compound; system; functional; remark; result
rutile-type TiO2 with 7 Sn substituted for Ti per 8 formula units; one quasi-random cell, stress-free, space group Immm; GGA-PBEsol; not checked against measurements; "lowest zone-center optical phonon (24-atom cell, no LO-TO splitting) 92 cm-1; highest zone-center optical phonon (24-atom cell, no LO-TO splitting) 741 cm-1"
perovskite SrTiO3; (001) film at +3% biaxial strain, space group Ima2; GGA-PBEsol; not checked against measurements; "lowest zone-center optical phonon (20-atom cell, no LO-TO splitting) 65 cm-1; highest zone-center optical phonon (20-atom cell, no LO-TO splitting) 802 cm-1"
anatase-phase TiO2 with 2 La substituted for Ti and 1 O atom removed in a cell of 8 formula units; lowest-energy configuration found, zero stress, space group P1; GGA-PBEsol; "not checked against measurements; the anatase cell is probably only metastable; the anatase cell is partly reconstructed"; "lowest zone-center optical phonon (23-atom cell, no LO-TO splitting) 49 cm-1; highest zone-center optical phonon (23-atom cell, no LO-TO splitting) 865 cm-1"
TiO2 in the rutile structure with Al on 2 of the Ti sites and 1 O site left vacant in 8 formula units; film orientation: (110), in-plane lattice: clamped to SnO2, space group: P1, configuration: lowest in energy found; GGA-PBEsol; not checked against measurements; "lowest zone-center optical phonon (23-atom cell, no LO-TO splitting) 82 cm-1; highest zone-center optical phonon (23-atom cell, no LO-TO splitting) 833 cm-1"
CaGeO3 perovskite; orthorhombic Pnma crystal, free of mechanical stress; GGA-PBEsol; not checked against measurements; "lowest zone-center optical phonon (20-atom cell, no LO-TO splitting) 142 cm-1; highest zone-center optical phonon (20-atom cell, no LO-TO splitting) 748 cm-1"
rutile-type TiO2 with 1 Zr substituted for Ti per 8 formula units; P1 film, (101) orientation, epitaxially clamped to MoO2; GGA-PBEsol; "not checked against measurements; for one orientation of the dopants"; "lowest zone-center optical phonon (24-atom cell, no LO-TO splitting) 47 cm-1; highest zone-center optical phonon (24-atom cell, no LO-TO splitting) 770 cm-1"
anatase TiO2 co-doped with 2 La substituting for Ti and 2 interstitial H per 8 formula units; lowest-energy arrangement identified, zero stress, space group P-1; GGA-PBEsol; "not checked against measurements; the anatase cell is partly reconstructed"; "lowest zone-center optical phonon (26-atom cell, no LO-TO splitting) 59 cm-1; highest zone-center optical phonon (26-atom cell, no LO-TO splitting) 3469 cm-1"
BaSnO3 perovskite; I4/mcm phase, (001) film, biaxial strain of -3%; GGA-PBEsol; not checked against measurements; "lowest zone-center optical phonon (20-atom cell, no LO-TO splitting) 91 cm-1; highest zone-center optical phonon (20-atom cell, no LO-TO splitting) 780 cm-1"
CaHfO3 perovskite; P21/m phase, (001) film, biaxial strain of -1%; GGA-PBEsol; not checked against measurements; "lowest zone-center optical phonon (20-atom cell, no LO-TO splitting) 82 cm-1; highest zone-center optical phonon (20-atom cell, no LO-TO splitting) 802 cm-1"
perovskite SrTiO3 with 1 Sr replaced by Ba in a supercell of 8 formula units; stress-free, space group R3; GGA-PBEsol; "not checked against measurements; its symmetry isn't settled"; "lowest zone-center optical phonon (40-atom cell, no LO-TO splitting) 28 cm-1; highest zone-center optical phonon (40-atom cell, no LO-TO splitting) 820 cm-1"
Ca3Zr2O7 member of the Ruddlesden-Popper homologous series; stress-free, space group Cmc21; GGA-PBEsol; not checked against measurements; "lowest zone-center optical phonon (24-atom cell, no LO-TO splitting) 92 cm-1; highest zone-center optical phonon (24-atom cell, no LO-TO splitting) 741 cm-1"
NaCl-type SrO–BaO superlattice with (111) orientation; layers alternately 1 and 1 cation planes thick, unstressed cell, SG R-3m; GGA-PBEsol; not checked against measurements; "lowest zone-center optical phonon (16-atom cell, no LO-TO splitting) 69 cm-1; highest zone-center optical phonon (16-atom cell, no LO-TO splitting) 402 cm-1"
rutile-type TiO2; (110) film at +3% biaxial strain, space group Ima2; GGA-PBEsol; not checked against measurements; "lowest zone-center optical phonon (24-atom cell, no LO-TO splitting) 33 cm-1; highest zone-center optical phonon (24-atom cell, no LO-TO splitting) 783 cm-1"
rutile-type TiO2–SiO2 superlattice with (001) interfaces; 3 and 1 cation planes in turn, stress-free, space group Amm2; GGA-PBEsol; not checked against measurements; "lowest zone-center optical phonon (12-atom cell, no LO-TO splitting) 114 cm-1; highest zone-center optical phonon (12-atom cell, no LO-TO splitting) 822 cm-1"
Sr3Hf2O7 member of the Ruddlesden-Popper homologous series; (001) film at 0% biaxial strain, space group Cmc21; GGA-PBEsol; not checked against measurements; "lowest zone-center optical phonon (24-atom cell, no LO-TO splitting) 71 cm-1; highest zone-center optical phonon (24-atom cell, no LO-TO splitting) 801 cm-1"
(B, Ta) co-doped rutile TiO2 with 1 B and 1 Ta on Ti sites in 8 formula units; lowest-energy configuration found, zero stress, space group P1; GGA-PBEsol; not checked against measurements; "lowest zone-center optical phonon (24-atom cell, no LO-TO splitting) 61 cm-1; highest zone-center optical phonon (24-atom cell, no LO-TO splitting) 1182 cm-1"
rutile-type TiO2 with 1 Sn substituted for Ti per 8 formula units; P1 film, (101) orientation, epitaxially clamped to SnO2; GGA-PBEsol; "not checked against measurements; for one orientation of the dopants"; "lowest zone-center optical phonon (24-atom cell, no LO-TO splitting) 79 cm-1; highest zone-center optical phonon (24-atom cell, no LO-TO splitting) 760 cm-1"
anatase polymorph of TiO2 with substitution of 2 Ti by Al and 2 O by Cl in every 8 formula units; lowest-energy arrangement identified, zero stress, space group P-1; GGA-PBEsol; not checked against measurements; "lowest zone-center optical phonon (24-atom cell, no LO-TO splitting) 35 cm-1; highest zone-center optical phonon (24-atom cell, no LO-TO splitting) 866 cm-1"
NaTaO3 perovskite; pseudomorphic (001) layer, biaxial strain ε∥ = +3%, Cc; GGA-PBEsol; not checked against measurements; "lowest zone-center optical phonon (20-atom cell, no LO-TO splitting) 45 cm-1; highest zone-center optical phonon (20-atom cell, no LO-TO splitting) 919 cm-1"
Gd-substituted SrTiO3 perovskite (2 Gd replacing Sr, 1 Sr vacancy, 4-f.u. cell); lowest-energy configuration found, zero stress, space group Pm; GGA-PBEsol; not checked against measurements; "lowest zone-center optical phonon (19-atom cell, no LO-TO splitting) 95 cm-1; highest zone-center optical phonon (19-atom cell, no LO-TO splitting) 813 cm-1"
SrTiO3 perovskite with 2 Y on Ti sites and 1 oxygen vacancy per 4 f.u.; lowest-energy configuration found, zero stress, space group Pm; GGA-PBEsol; not checked against measurements; "lowest zone-center optical phonon (19-atom cell, no LO-TO splitting) 60 cm-1; highest zone-center optical phonon (19-atom cell, no LO-TO splitting) 764 cm-1"
anatase polymorph of TiO2 with substitution of 1 Ti by La and 1 O by Cl in every 8 formula units; lowest in energy of the arrangements tried, relaxed to σij = 0, Cm space group; GGA-PBEsol; "not checked against measurements; the anatase cell is partly reconstructed; its symmetry isn't settled"; "lowest zone-center optical phonon (24-atom cell, no LO-TO splitting) 20 cm-1; highest zone-center optical phonon (24-atom cell, no LO-TO splitting) 851 cm-1"
rutile-type TiO2 with 1 Sn substituted for Ti per 8 formula units; (110) epi layer, fully strained to MoO2, sp. gr. C1m1; GGA-PBEsol; not checked against measurements; "lowest zone-center optical phonon (24-atom cell, no LO-TO splitting) 59 cm-1; highest zone-center optical phonon (24-atom cell, no LO-TO splitting) 806 cm-1"
(Al, H) co-doped rutile TiO2 (1 Ti-site Al and 1 interstitial H in 8 f.u.); film orientation: (101), in-plane lattice: clamped to SnO2, space group: P1, configuration: lowest in energy found; GGA-PBEsol; "not checked against measurements; for one orientation of the dopants"; "lowest zone-center optical phonon (25-atom cell, no LO-TO splitting) 51 cm-1; highest zone-center optical phonon (25-atom cell, no LO-TO splitting) 3394 cm-1"